Simulation summary

Formula & Case & Functional & Remark & Bader charge averaged over the cations in cation plane 13 [e] & Bader charge averaged over the cations in cation plane 14 [e] & Bader charge averaged over the cations in cation plane 15 [e] & Bader charge averaged over the cations in cation plane 16 [e] & Bader charge averaged over the cations in cation plane 17 [e] & Bader charge averaged over the cations in cation plane 18 [e] \\
\hline
T-phase (P4mm) PbTiO3 (001) layer between two grounded Pt (001) contacts & 21 cation planes thick, ending in PbO, fcc Pt strained to fit the film, abrupt single-domain model, planes counted from the interface that the polarization points away from & r2SCAN+rVV10 & not checked against measurements & 1.43 & 2.29 & 1.43 & 2.29 & 1.43 & 2.29 \\